DFT results

Crystal  Space group  System  Theory  Volume [Å³/atom]
NbFe2Au8  C2/m, no. 12  -  r²SCAN  16.7
CaLa2CoBi  Imma, no. 74  +0.5% (001) biaxial strain  PBEsol  28.5
Pt4Ni5  C2/m, no. 12  FM  PBEsol  12.6
Nb3TiGe2Sn2  P3m1, no. 156  -  LDA  18.9
Mg2HgO3  P2/m  -  MACE-MPA-0 (machine-learned potential)  11.6
O  P4_2/mnm, no. 136  pressurized to 4 GPa  LDA  11.4
BiP  R3m  at 0.5 GPa  MACE-MPA-0 (machine-learned potential)  26.0
Sc2H2FBr3  P3m1, no. 156  -  r2SCAN+D3(BJ)  16.8